{"compound": "threefold F in HfO2, 4 nm on 1 nm of SiO2 with a dipole of +0.2 V", "method": "DFT-PBEsol", "equivalent oxide thickness [nm]": 1.90}